Relaxed structures from a DFT study of these cases:
- the B-C pair (interstitial B and interstitial C) in Mo (Im-3m); 108-site supercell
- interstitial B in Mo (Im-3m); 108-site supercell
- interstitial C in Mo (Im-3m); 108-site supercell

They can include metastable forms, forms that only their symmetry keeps from distorting, and reference structures, such as a clean host or a free molecule. Many lattices were held, and may come from another functional. Learned potentials proposed many of the starting structures, and made any amorphous part.

A supercell with interstitial B and interstitial C (1 B, 1 C and 108 Mo atoms), relaxed in r2SCAN:
110
Lattice="0 -9.4647 -9.4647 9.4647 -9.4647 0 -9.4647 -9.4647 0" pbc="T T T"
Mo 3.15 -18.934 -9.463
Mo 3.15 -15.769 -9.463
Mo -3.161 -18.923 -9.443
Mo 0.009 -18.928 -9.443
Mo -3.161 -15.781 -9.443
Mo 0.009 -15.776 -9.443
Mo 7.854 -17.352 -8.305
Mo 1.581 -23.665 -7.891
Mo -1.544 -23.602 -7.943
Mo 4.715 -20.551 -7.909
Mo -4.741 -20.489 -7.885
Mo -1.572 -20.487 -7.88
Mo 1.582 -20.51 -7.885
Mo -7.908 -17.352 -7.903
Mo -4.751 -17.352 -7.882
Mo -1.572 -17.352 -7.863
Mo 1.601 -17.352 -7.877
Mo 4.752 -17.352 -7.881
Mo -4.741 -14.215 -7.885
Mo -1.572 -14.217 -7.88
Mo 1.582 -14.194 -7.885
Mo 4.715 -14.153 -7.909
Mo -1.544 -11.102 -7.943
Mo 1.581 -11.039 -7.891
Mo 0.008 -22.08 -6.31
Mo -3.149 -21.987 -6.31
Mo 3.168 -18.952 -6.31
Mo -3.162 -18.907 -6.31
Mo 0.017 -18.927 -6.31
C 6.247 -17.352 -6.31
B 7.826 -17.352 -6.31
Mo -6.335 -15.786 -6.31
Mo -3.162 -15.797 -6.31
Mo 0.017 -15.777 -6.31
Mo 3.168 -15.752 -6.31
Mo 9.435 -15.781 -6.31
Mo 6.366 -15.417 -6.31
Mo -3.149 -12.717 -6.31
Mo -6.315 -12.64 -6.31
Mo 0.008 -12.624 -6.31
Mo 3.15 -12.599 -6.31
Mo -3.099 -9.822 -6.31
Mo -0.029 -9.458 -6.31
Mo 3.13 -9.453 -6.31
Mo -1.572 -17.352 -4.756
Mo -1.572 -20.487 -4.74
Mo 1.582 -20.51 -4.735
Mo -4.751 -17.352 -4.737
Mo 1.601 -17.352 -4.743
Mo 4.752 -17.352 -4.739
Mo -7.884 -14.201 -4.728
Mo -4.741 -14.215 -4.735
Mo -1.572 -14.217 -4.74
Mo 1.582 -14.194 -4.735
Mo 4.715 -14.153 -4.711
Mo 7.921 -14.137 -4.677
Mo -4.75 -11.086 -4.711
Mo -1.544 -11.102 -4.677
Mo 1.581 -11.039 -4.728
Mo 4.724 -11.024 -4.735
Mo 1.556 -7.887 -4.717
Mo -1.611 -7.887 -4.314
Mo -3.161 -18.923 -3.176
Mo 0.009 -18.928 -3.176
Mo -3.161 -15.781 -3.176
Mo 0.009 -15.776 -3.176
Mo 3.15 -15.769 -3.156
Mo -3.158 -12.647 -3.15
Mo 6.307 -12.592 -3.15
Mo -6.315 -9.47 -3.156
Mo 3.15 -9.463 -3.154
Mo 3.15 -6.312 -3.154
Mo 6.274 -15.713 -3.086
Mo -9.452 -12.608 -3.149
Mo -6.318 -12.63 -3.15
Mo 0.012 -12.631 -3.149
Mo 3.147 -12.609 -3.15
Mo -3.191 -9.526 -3.086
Mo 0.025 -9.491 -3.099
Mo 0.025 -6.284 -3.099
Mo -1.581 -17.352 -1.682
Mo 1.585 -17.352 -1.6
Mo -4.747 -14.19 -1.592
Mo -1.575 -14.191 -1.607
Mo 1.585 -14.189 -1.588
Mo 4.718 -14.19 -1.563
Mo -7.879 -11.05 -1.588
Mo -4.747 -11.049 -1.563
Mo 1.585 -11.05 -1.567
Mo 4.718 -11.049 -1.592
Mo 7.89 -11.048 -1.607
Mo -4.741 -7.887 -1.571
Mo 1.585 -7.887 -1.555
Mo 4.723 -7.887 -1.583
Mo 1.585 -4.725 -1.567
Mo -1.575 -11.048 -1.548
Mo -1.581 -7.887 -1.472
Mo -1.575 -4.726 -1.548
Mo 0.025 -18.956 -0.056
Mo -3.191 -15.713 -0.069
Mo 0.025 -15.748 -0.056
Mo 6.274 -9.526 -0.069
Mo 3.15 -15.777 -0.001
Mo -6.318 -12.609 -0.005
Mo -3.158 -12.592 -0.004
Mo 0.012 -12.608 -0.006
Mo 3.147 -12.63 -0.005
Mo -6.315 -9.463 -0.001
Mo -3.158 -3.182 -0.004
Mo 0.012 -3.167 -0.006

A supercell with interstitial B and interstitial C (1 B, 1 C and 108 Mo atoms), relaxed in r2SCAN:
110
Lattice="0 -9.4647 -9.4647 9.4647 -9.4647 0 -9.4647 -9.4647 0" pbc="T T T"
Mo -3.16 -22.093 -9.458
Mo 3.162 -22.069 -9.461
Mo 6.305 -22.075 -9.458
Mo -0.001 -22.024 -9.463
Mo -6.288 -18.945 -9.46
Mo 3.129 -18.936 -9.463
Mo -6.288 -15.759 -9.46
Mo 3.129 -15.767 -9.463
Mo -0.001 -12.68 -9.463
Mo 3.162 -12.635 -9.461
Mo -3.159 -18.934 -9.445
Mo -0.013 -18.919 -9.45
Mo 6.318 -18.913 -9.416
Mo -3.159 -15.77 -9.445
Mo -0.013 -15.785 -9.45
Mo 6.318 -15.791 -9.416
Mo 8.488 -17.352 -8.535
Mo -1.555 -23.646 -7.904
Mo 1.613 -23.624 -7.87
Mo -4.729 -20.513 -7.878
Mo -1.587 -20.511 -7.878
Mo 1.565 -20.499 -7.879
Mo 4.713 -20.51 -7.883
Mo -7.806 -17.352 -7.885
Mo -4.727 -17.352 -7.875
Mo -1.599 -17.352 -7.867
Mo 1.518 -17.352 -7.875
Mo 4.529 -17.352 -7.864
Mo -4.729 -14.19 -7.878
Mo -1.587 -14.193 -7.878
Mo 1.565 -14.204 -7.879
Mo 4.713 -14.193 -7.883
Mo -1.555 -11.058 -7.904
Mo 1.613 -11.08 -7.87
C 6.597 -17.352 -7.757
B 7.767 -17.352 -6.608
Mo -0.005 -22.091 -6.305
Mo -3.166 -18.934 -6.298
Mo -0.017 -18.934 -6.306
Mo 3.121 -18.942 -6.282
Mo -6.313 -15.771 -6.297
Mo -3.166 -15.77 -6.298
Mo -0.017 -15.77 -6.306
Mo 3.121 -15.761 -6.282
Mo 6.27 -15.757 -6.279
Mo 9.43 -15.787 -6.314
Mo -6.313 -12.623 -6.299
Mo -3.161 -12.611 -6.303
Mo -0.005 -12.613 -6.305
Mo 3.152 -12.616 -6.299
Mo 6.304 -12.628 -6.303
Mo -3.195 -9.482 -6.279
Mo -0.035 -9.453 -6.314
Mo 3.152 -9.468 -6.297
Mo -1.587 -20.515 -4.735
Mo 1.565 -20.523 -4.734
Mo -4.741 -17.352 -4.725
Mo -1.589 -17.352 -4.743
Mo 1.558 -17.352 -4.722
Mo 4.69 -17.352 -4.689
Mo -7.893 -14.205 -4.73
Mo -4.737 -14.2 -4.728
Mo -1.587 -14.189 -4.735
Mo 1.565 -14.181 -4.734
Mo 4.718 -14.181 -4.718
Mo 7.88 -14.199 -4.716
Mo -4.747 -11.058 -4.718
Mo -1.584 -11.04 -4.716
Mo 1.572 -11.034 -4.73
Mo 4.728 -11.039 -4.728
Mo 1.568 -7.887 -4.728
Mo -1.596 -7.887 -4.502
Mo -0.003 -18.946 -3.178
Mo -3.169 -15.77 -3.151
Mo -0.003 -15.758 -3.178
Mo -6.309 -12.633 -3.157
Mo -3.166 -12.622 -3.152
Mo -0.003 -12.604 -3.163
Mo 3.156 -12.606 -3.157
Mo 6.299 -12.617 -3.152
Mo 6.296 -9.469 -3.151
Mo -0.003 -3.171 -3.163
Mo 3.142 -15.773 -3.142
Mo 6.28 -15.758 -3.117
Mo -6.323 -9.467 -3.142
Mo -3.185 -9.481 -3.117
Mo 0.004 -9.476 -3.123
Mo 3.15 -9.459 -3.15
Mo 0.004 -6.299 -3.123
Mo 3.15 -6.315 -3.15
Mo -1.585 -17.352 -1.678
Mo 1.571 -17.352 -1.573
Mo -4.732 -14.207 -1.57
Mo -1.599 -14.16 -1.612
Mo 4.734 -14.182 -1.566
Mo 1.624 -14.131 -1.624
Mo -7.841 -11.108 -1.624
Mo -4.731 -11.058 -1.566
Mo 7.866 -11.08 -1.612
Mo -1.586 -11.035 -1.564
Mo 1.577 -11.029 -1.577
Mo 4.732 -11.032 -1.57
Mo -4.745 -7.887 -1.557
Mo 1.568 -7.887 -1.566
Mo 4.727 -7.887 -1.569
Mo -1.586 -4.739 -1.564
Mo 1.577 -4.746 -1.577
Mo -1.59 -7.887 -1.515
Mo 0.136 -15.517 -0.139
Mo -9.329 -9.722 -0.139

A supercell with interstitial B and interstitial C (1 B, 1 C and 108 Mo atoms), relaxed in r2SCAN:
110
Lattice="0 -9.4647 -9.4647 9.4647 -9.4647 0 -9.4647 -9.4647 0" pbc="T T T"
Mo 0.003 -22.081 -9.461
Mo 3.152 -22.081 -9.459
Mo -6.315 -18.934 -9.453
Mo 3.152 -18.932 -9.461
Mo -6.316 -15.772 -9.454
Mo -3.157 -12.614 -9.454
Mo 0.005 -12.614 -9.453
Mo 3.15 -12.615 -9.462
Mo -3.161 -18.942 -9.43
Mo 0.008 -18.938 -9.431
Mo -3.159 -15.77 -9.412
Mo 0.013 -15.768 -9.43
Mo 7.789 -17.254 -8.271
Mo -1.617 -23.694 -7.909
Mo 1.561 -23.66 -7.893
Mo -4.732 -20.529 -7.883
Mo -1.578 -20.532 -7.877
Mo 1.581 -20.511 -7.881
Mo 4.731 -20.49 -7.893
Mo -4.751 -17.36 -7.878
Mo -1.572 -17.357 -7.859
Mo 1.603 -17.352 -7.877
Mo -7.913 -17.349 -7.909
Mo 4.765 -17.312 -7.909
C 6.271 -15.736 -7.922
Mo -4.743 -14.187 -7.885
Mo -1.57 -14.178 -7.878
Mo 1.6 -14.197 -7.883
Mo 4.762 -14.227 -7.891
Mo -1.581 -11.017 -7.909
Mo 1.582 -11.047 -7.896
Mo -0.001 -22.1 -6.309
Mo 3.15 -22.079 -6.317
Mo -3.162 -18.948 -6.318
Mo 0.011 -18.94 -6.314
Mo 3.171 -18.929 -6.309
Mo -6.332 -15.775 -6.32
Mo -3.16 -15.77 -6.34
Mo 0.019 -15.768 -6.318
Mo 3.172 -15.781 -6.285
Mo -3.154 -12.597 -6.32
Mo 0.001 -12.602 -6.314
Mo 3.156 -12.62 -6.305
Mo 6.316 -12.637 -6.285
Mo -3.134 -9.452 -6.28
Mo -0.006 -9.458 -6.309
Mo 3.138 -9.466 -6.314
B -1.533 -7.931 -6.279
Mo -0.013 -6.331 -6.28
Mo 6.391 -15.856 -5.961
Mo -4.745 -17.358 -4.766
Mo -1.574 -17.356 -4.783
Mo -4.74 -14.189 -4.766
Mo -1.571 -14.184 -4.766
Mo -1.574 -20.512 -4.742
Mo 1.579 -20.508 -4.738
Mo 1.583 -17.356 -4.742
Mo 4.712 -17.383 -4.663
Mo -7.88 -14.19 -4.733
Mo 1.582 -14.193 -4.743
Mo 4.723 -14.187 -4.699
Mo 7.918 -14.177 -4.663
Mo 1.585 -11.05 -4.73
Mo -4.739 -11.049 -4.733
Mo -1.572 -11.04 -4.707
Mo 4.728 -11.047 -4.743
Mo 1.576 -7.893 -4.707
Mo -1.548 -7.917 -4.273
Mo -3.154 -15.776 -3.296
Mo -3.159 -18.94 -3.198
Mo 0.007 -18.937 -3.184
Mo -6.313 -15.772 -3.185
Mo 0.011 -15.771 -3.198
Mo -6.321 -12.608 -3.17
Mo -3.157 -12.616 -3.185
Mo 0.015 -12.617 -3.168
Mo 3.153 -9.479 -3.168
Mo 3.149 -15.773 -3.136
Mo -9.458 -12.606 -3.144
Mo 3.155 -12.62 -3.149
Mo 6.309 -12.613 -3.136
Mo -6.324 -9.472 -3.144
Mo -3.193 -9.505 -3.073
Mo 0.051 -9.516 -3.081
Mo 0.041 -6.271 -3.073
Mo -3.187 -6.277 -3.002
Mo -1.552 -17.377 -1.723
Mo -1.547 -14.162 -1.655
Mo 4.697 -7.918 -1.655
Mo 1.584 -17.354 -1.597
Mo 1.591 -14.19 -1.591
Mo -4.78 -14.15 -1.649
Mo 1.589 -11.054 -1.564
Mo 4.725 -11.055 -1.591
Mo -7.888 -11.041 -1.586
Mo -4.748 -11.044 -1.564
Mo 7.89 -11.048 -1.597
Mo 1.58 -4.717 -1.564
Mo 4.724 -14.189 -1.549
Mo -1.574 -11.045 -1.548
Mo -4.745 -7.891 -1.534
Mo 1.58 -7.891 -1.548
Mo -1.573 -4.72 -1.534
Mo -1.579 -7.885 -1.439
Mo -3.198 -15.732 -0.431
Mo 0.029 -15.741 -0.075
Mo 6.276 -9.494 -0.075
Mo 0.014 -18.943 -0.037
Mo -3.159 -12.616 -0.026
Mo 3.152 -6.306 -0.026

A supercell with interstitial B and interstitial C (1 B, 1 C and 108 Mo atoms), relaxed in r2SCAN:
110
Lattice="0 -9.4647 -9.4647 9.4647 -9.4647 0 -9.4647 -9.4647 0" pbc="T T T"
Mo -3.163 -22.061 -9.46
Mo 0.004 -21.97 -9.458
Mo 3.16 -18.921 -9.463
Mo 3.16 -15.783 -9.463
Mo 0.004 -12.734 -9.458
Mo -3.163 -12.643 -9.46
Mo -3.169 -18.924 -9.439
Mo 0.003 -18.904 -9.437
Mo -3.169 -15.78 -9.439
Mo 0.003 -15.8 -9.437
Mo 7.911 -17.352 -8.33
Mo -7.922 -17.352 -7.952
Mo -1.602 -23.61 -7.88
Mo 1.604 -23.607 -7.864
Mo -4.734 -20.507 -7.879
Mo -1.582 -20.489 -7.871
Mo 1.586 -20.485 -7.878
Mo 4.726 -20.51 -7.89
Mo -4.763 -17.352 -7.88
Mo -1.587 -17.352 -7.853
Mo 1.593 -17.352 -7.872
Mo 4.754 -17.352 -7.914
Mo -4.734 -14.197 -7.879
Mo -1.582 -14.215 -7.871
Mo 1.586 -14.219 -7.878
Mo 4.726 -14.194 -7.89
Mo -1.602 -11.093 -7.88
Mo 1.604 -11.097 -7.864
Mo -0.003 -22.079 -6.302
Mo -3.166 -18.928 -6.306
Mo 0.007 -18.926 -6.3
Mo 3.177 -18.921 -6.308
B 7.891 -17.352 -6.347
Mo -6.328 -15.78 -6.313
Mo -3.166 -15.776 -6.306
Mo 0.007 -15.778 -6.3
Mo 3.177 -15.782 -6.308
Mo 6.328 -15.794 -6.308
Mo 9.447 -15.773 -6.31
Mo -6.303 -12.611 -6.303
Mo -3.16 -12.613 -6.302
Mo -0.003 -12.625 -6.302
Mo 3.161 -12.628 -6.303
Mo 6.305 -12.626 -6.302
Mo -0.018 -9.466 -6.31
Mo 3.137 -9.459 -6.313
Mo -3.136 -9.446 -6.308
Mo -1.581 -20.512 -4.743
Mo 1.584 -20.51 -4.744
Mo -4.742 -17.352 -4.741
Mo -1.575 -17.352 -4.74
Mo 1.588 -17.352 -4.728
Mo 4.736 -17.352 -4.712
Mo -7.883 -14.197 -4.727
Mo -4.736 -14.195 -4.741
Mo -1.581 -14.192 -4.743
Mo 1.584 -14.194 -4.744
Mo 4.731 -14.192 -4.729
Mo 7.883 -14.202 -4.706
Mo -4.734 -11.047 -4.729
Mo -1.582 -11.037 -4.706
Mo 1.582 -11.042 -4.727
Mo 4.728 -11.044 -4.741
Mo 1.565 -7.887 -4.731
Mo -1.58 -7.887 -4.349
Mo 0.008 -18.962 -3.182
Mo -3.157 -18.934 -3.18
Mo -6.303 -15.779 -3.163
Mo -3.157 -15.77 -3.18
Mo 3.158 -15.767 -3.165
Mo 0.008 -15.742 -3.182
Mo -6.301 -12.633 -3.166
Mo -3.165 -12.614 -3.165
Mo 0.003 -12.598 -3.163
Mo 3.164 -12.606 -3.166
Mo 6.3 -12.625 -3.165
Mo -6.307 -9.472 -3.165
Mo 3.161 -9.46 -3.163
Mo 0.003 -3.176 -3.163
Mo 6.273 -15.747 -3.099
Mo -3.192 -9.492 -3.099
Mo 0.035 -9.486 -3.101
Mo 0.035 -6.288 -3.101
Mo -1.536 -17.352 -1.667
Mo 1.577 -17.352 -1.589
Mo -4.743 -14.191 -1.594
Mo 4.727 -14.189 -1.57
Mo -1.604 -14.14 -1.621
Mo 1.611 -14.136 -1.618
Mo -7.854 -11.103 -1.618
Mo -4.737 -11.05 -1.57
Mo 7.861 -11.099 -1.621
Mo -1.582 -11.024 -1.556
Mo 1.588 -11.024 -1.571
Mo 4.722 -11.048 -1.594
Mo -4.752 -7.887 -1.553
Mo 1.591 -7.887 -1.561
Mo 4.74 -7.887 -1.599
Mo -1.582 -4.75 -1.556
Mo 1.588 -4.75 -1.571
Mo -1.585 -7.887 -1.476
C 0.08 -17.352 -0.153
Mo -3.191 -15.722 -0.054
Mo 6.273 -9.517 -0.054
Mo 3.157 -15.743 -0.001
Mo 0.022 -15.391 -0.028
Mo 3.163 -12.594 0
Mo -6.308 -9.496 -0.001
Mo 3.163 -3.18 0
Mo 0.022 -0.384 -0.028
